DFT results

Rb$_3$RhH$_6$(1 1 0) surface (Fm-3m) (t$_{film}$ = 12.2 Å) was studied in DFT-PBEsol, where its surface energy equals 0.34 J/m2. Within HISS, the (001) surface of ZrNiGe (Pnma) (3.6 Å film) (remark: doubtful: it includes the strain energy of another functional's geometry) is found to have a surface energy of 2.36 J/m2. Ta$_{10}$Nb(0 0 1) surface (C2/m) (t$_{film}$ = 7.1 Å) was studied in HSE12s (remark: doubtful: it includes the strain energy of another functional's geometry), where its surface energy equals 2.91 J/m2. Au$_3$Cu(1 0 0) surface (I4/mmm) (t$_{film}$ = 4.0 Å) was studied in DFT (LDA) (remark: doubtful: it includes the strain energy of another functional's geometry), where its surface energy equals 1.86 J/m2. Within PET-OMAD-S (machine-learned potential), the (10-10) surface of Sr6RhGa2 (P-62m) (22.9 Å film) is found to have a surface energy of 0.41 J/m2. Within r2SCAN+rVV10, hexagonal RhB(10-10) surface (t$_{film}$ = 8.7 Å) (remark: doubtful: it includes the strain energy of another functional's geometry) is found to have a surface energy of 2.91 J/m2. Pd$_5$Se(0 1 0) surface (C2/m) (t$_{film}$ = 8.7 Å) was studied in DFT-r2SCAN, where its surface energy equals 1.10 J/m2. Within HSE03, NiAu$_6$Cu$_5$(0 0 1) surface (Immm) (t$_{film}$ = 6.0 Å) (remark: doubtful: it includes the strain energy of another functional's geometry) is found to have a surface energy of 1.15 J/m2. Ba$_3$MgAg$_2$(1 1 0) surface (P4/mmm) (t$_{film}$ = 8.6 Å) was studied in DFT-HSE06 (remark: doubtful: it includes the strain energy of another functional's geometry), where its surface energy equals 0.40 J/m2. BaIr$_2$PdGa$_4$(11-20) surface (R-3m) (t$_{film}$ = 8.5 Å) was studied in DFT-r2SCAN, where its surface energy equals 1.09 J/m2. La$_3$Ag$_2$Zn(1 1 0) surface (P4/mmm) (t$_{film}$ = 5.3 Å) was studied in WC (remark: doubtful: it includes the strain energy of another functional's geometry), where its surface energy equals 1.08 J/m2. The (100) surface of BaIrNiAs2 (I-4m2) (10.0 Å film) was studied in r2SCAN+rVV10, where its surface energy equals 0.96 J/m2. Within HSEsol, Mn$_2$Fe$_3$Pd$_3$Ni$_2$(1 1 0) surface (P4mm) (t$_{film}$ = 5.7 Å) (remark: not the ground state; doubtful: it includes the strain energy of another functional's geometry) is found to have a surface energy of 1.76 J/m2. K$_2$MnI$_5$(1 0 0) surface (I4mm) (t$_{film}$ = 4.2 Å) was studied in DFT-PBEsol, where its surface energy equals 0.12 J/m2. Within DFT (LDA), the (10-10) surface of Zn2Al7 (P-31m) (16.9 Å film) (remark: doubtful: it includes the strain energy of another functional's geometry) is found to have a surface energy of 1.04 J/m2. Mg$_2$HgZnS$_4$(1 0 0) surface (I-42m) (t$_{film}$ = 14.2 Å) was studied in WC (remark: doubtful: it includes the strain energy of another functional's geometry), where its surface energy equals 1.25 J/m2. Ag$_2$In$_2$GeO$_6$(1 1 0) surface (C2/m) (t$_{film}$ = 9.4 Å) was studied in DFT-r2SCAN, where its surface energy equals 1.10 J/m2. NbPt$_6$Ni$_2$(0 0 1) surface (C2/m) (t$_{film}$ = 11.5 Å) was studied in WC (remark: doubtful: it includes the strain energy of another functional's geometry), where its surface energy equals 2.42 J/m2. The (010) surface of MnCoAlB2 (Amm2) (5.8 Å film) was studied in DFT-PBEsol, where its surface energy equals 3.30 J/m2. The (110) surface of HfPdCu (I4mm) (14.3 Å film) was studied in PET-MAD-S 1.6 (machine-learned potential), where its surface energy equals 1.68 J/m2. Within DFT (LDA), the (100) surface of CsAlCl4 (Pnma) (17.5 Å film) (remark: doubtful: it includes the strain energy of another functional's geometry) is found to have a surface energy of 0.16 J/m2. RhZn$_2$Ga(0 1 0) surface (P2$_1$/m) (t$_{film}$ = 4.1 Å) was studied in DFT-r2SCAN, where its surface energy equals 1.24 J/m2. Hf$_2$Ta$_3$Si$_4$(1 0 0) surface (P2$_1$/c) (t$_{film}$ = 12.8 Å) was studied in r2SCAN+SOC (remark: doubtful: it includes the strain energy of another functional's geometry), where its surface energy equals 2.00 J/m2. NbMo$_3$(0001) surface (R-3m) (t$_{film}$ = 5.5 Å) was studied in PET-MAD-S 1.6 (machine-learned potential), where its surface energy equals 3.04 J/m2. The (10-11) surface of Ba3Sr2In4 (P-3m1) (9.2 Å film) was studied in DFT-PBEsol, where its surface energy equals 0.57 J/m2. Within N12-SX, Mg$_3$YZn$_3$(0001) surface (P6$_3$/m) (t$_{film}$ = 6.8 Å) (remark: doubtful: it includes the strain energy of another functional's geometry) is found to have a surface energy of 1.15 J/m2. Within PET-MAD-S 1.6 (machine-learned potential), Ca$_3$InN$_3$(0001) surface (P6$_3$/m) (t$_{film}$ = 7.5 Å) is found to have a surface energy of 0.61 J/m2. Within DFT-HSE06, the (100) surface of SrRh2SiAs (I4mm) (6.2 Å film) (remark: doubtful: it includes the strain energy of another functional's geometry) is found to have a surface energy of 1.20 J/m2. Within DFT-PBEsol, the (11-20) surface of TiVN (P3m1) (5.8 Å film) is found to have a surface energy of 3.08 J/m2. Within DFT-PBEsol, LaAg$_2$Sn$_2$(1 0 0) surface (I4/mmm) (t$_{film}$ = 6.8 Å) is found to have a surface energy of 1.11 J/m2. Within MS0, the (001) surface of MgRuO4 (P21/c) (5.0 Å film) (remark: doubtful: it includes the strain energy of another functional's geometry) is found to have a surface energy of 0.89 J/m2. NiAgSe$_3$(0 1 0) surface (C2/m) (t$_{film}$ = 5.8 Å) was studied in DFT-PBEsol, where its surface energy equals 0.64 J/m2.